Simulation summary

| Formula | Symmetry | Theory | Volume [Å³ per atom] |
|---|---|---|---|
| BaAg2HfSe4 | I222 | r2SCAN-L | 28 |